compound & space group & functional & result & observed \\
\hline
SrAu2Sb2 & P21/m & anisotropic Eliashberg theory in r2SCAN & r2SCAN superconducting critical temperature from the anisotropic Eliashberg equations 1.2 K & - \\
orthorhombic zinc tellurite & Pbca & r²SCAN & E$_{form}$ -1.33 eV atom⁻¹ & formation enthalpy = -717.4 kJ/mol (crystalline) \\
Cu3ScS3 & R-3 & HSE06 & high-frequency dielectric constant ε$_∞$ 8.22; frequency of the lowest Γ-point optical mode 76 cm⁻¹; frequency of the highest optical mode at the Γ point (LO–TO splitting included) 348 cm⁻¹ & - \\
orthorhombic Sr$_2$Au$_5$Zn$_5$ & Cmmm & r²SCAN & V/N 19.7 Å3/atom & - \\